Computed values

1. protolytic elimination of HCl from SnCl2 + HI to form SnClI in the gas phase: PBE0-D3(BJ)//ωB97X-D3(BJ) (remark: the same calculation in ωB97M-V missed its lab check on activation energies; the saddle lies below the separated products) activation enthalpy at 298 K relative to the separated reactants on the singlet surface -27.5 kJ mol⁻¹
2. gaseous isopropylamine (iPrNH2), N atom (bonded to 2 H and C), free molecule: CCSD(T) with a fixed core hole on r2SCAN+rVV10 geometries N 1s chemical shift referenced to the nitrogen atom bonded to 3 H in the free NH3 molecule -0.75 eV
3. CuAu-ordered Ga0.5Al0.5As, bromine replacing arsenic, ordered alloy: DD-RSH-CAM nearest-neighbor Br-Al distance (charge state -2) 2.38 Å, distance of the Br atom from the lattice site, charge -2 1.00 Å
4. beta-silicon nitride (P6_3/m, hexagonal), substitutional P impurity at the Si site complexed with a substitutional Mg impurity at the Si site (PSi–MgSi), most stable geometry for each charge state: HSE06 (remark: the supercell may bias an open shell's anisotropy; not checked against measurements) rate of change of the formation energy with equibiaxial tensile strain in (001), charge +1, Fermi level at the top of the valence band -171 meV/%, lowest slope of formation energy vs. tensile strain among defect orientations, uniaxial stress along [100], charge +1, Fermi level at the valence band maximum -70 meV/%, upper limit over orientations of the formation energy vs. tensile strain slope, uniaxial stress along [100], charge +1, Fermi energy at the valence band edge -26 meV/%
5. NiAl-on-NiAl(100) thermal ALD (Al-terminated starting surface, Ni(CH2CHCH2)2 pulse, then Al(CH3)3 pulse, then H2 pulse), doses: 10 Pa for 2 s then 100 Pa for 10 s then 100 Pa for 10 s, with 5 s purges: a mean-field microkinetic model on RPBE//rev-vdW-DF2 (worse than guessing on published processes) (remark: this model missed its lab check; growth from the precursor alone may be false; the model has no sink for the precursor's carbon, so any that stays limits growth; no growth of NiAl, with solid C favoured; that may be false, as this functional puts deposition too far uphill; the co-reactant alone keeps depositing its own metal; not yet steady) net GPC (Al, 300 °C) 0.0054 atoms/nm², net GPC (Ni, 300 °C) 0.00 atoms/nm²
6. glassy HfOF2, reaction Hf* + 4 F* + 4 Zn(C2H5)2(g) → Hf vacancy + Hf(C2H5)4(g) + 4 ZnF(C2H5)(g) at a top Hf atom (originally bonded to 6 F), surface area of 1.39 nm² per cell: RPBE//r2SCAN+rVV10 (remark: r2SCAN+rVV10 missed its lab check on which materials etch; one site of one small amorphous model) overall ΔE per removed atom 5.78 eV
7. Ge(110):H (one H per top Ge atom) after 2.2 nm⁻² of the H is displaced by Cl, reaction H(surface) + HCl(g) → Cl(surface) + H2(g), surface area of 1.36 nm² per cell: r2SCAN+rVV10 (remark: this method missed its lab check on metals) mean energy change of the reaction on going from zero to this coverage -0.73 eV, average reaction energy from 0.7 per nm² to this coverage -0.72 eV
8. hydrolysis of the Si-Si bond in SiH(SiH3)2-SiH3 (a cluster model of silicon) in aqueous solution, competing associative path, not the lowest found, 6 extra explicit waters, pure water: ωB97M-V/C-PCM//B3LYP-D4 (remark: this method missed its lab check) activation free energy at 25 °C (largest rise from the reactants or any earlier minimum) 150.5 kJ mol⁻¹
9. N-for-O substitution at the (010)-plane 180° ferroelectric domain wall in o-phase (Pca2_1) ZrO2, no sign change of the tetragonal X2⁻ mode, polar layers in register, net charge -1, defect at fractional position (0.25, 0.75, 0.25) of the nonpolar parent, O site with CN = 3, wall area 54 Å² per defect: r2SCAN+rVV10 (remark: not checked against measurements; uncorrected for its images' field, which can attract the wall) magnitude of the defect energy difference between the two domains 0.001 eV
10. a-InGaZnO (In:Ga:Zn = 2:3:1), O atom (neighbours Ga at 1.86 Å (which has 4 O), Ga at 1.91 Å (4 O), In at 2.13 Å (5 O)), lower-energy rearrangement of defect-free quenched sample 7, with a broadening of 1 eV, photon energies calibrated to the peak measured for ZnO: LAK with a full core hole on r2SCAN geometries (remark: not checked against measurements; a learned potential made the glass) O K-edge σ_abs at peak 1 of 2 1.29 Mb, cross section at the 2nd of 2 maxima in the O K-edge NEXAFS 0.39 Mb
11. a-SiO2 terminated by OH at an areal density of 4.1 nm⁻², band of the O-H stretch of OH bonded to Si (2 modes per cell) at the reacting site after the step O-H* + O-MoOCl3* → (O)2MoOCl2* + HCl (earlier: MoOCl4 binds at O-H and loses Cl as HCl), in-plane cell area of 1.5 nm²: r2SCAN+rVV10 (remark: such values missed their lab check in r2SCAN+rVV10; one small patch, and a learned potential made the glass; the product may have lower forms) harmonic freq. (intensity-weighted avg.) 3845 cm-1, fundamental frequency in the Morse oscillator model 3659 cm-1, harmonic band position after H → D exchange 2800 cm-1
12. amorphous In-Zn oxide (In:Zn = 1:3), Zn atom (bonded to 4 O; 3.69 Å from the defect) at an O vacancy (charge +2; the missing O was bonded to 4 Zn; nearest metals Zn at 2.2 Å, Zn at 2.4 Å, Zn at 2.5 Å, Zn at 2.8 Å and Zn at 3.5 Å): LAK on r2SCAN geometries (remark: such values missed their lab check; a learned potential made the glass; the sign means little, as η is near 1) ⁶⁷Zn NQCC (C_Q) -26.3 MHz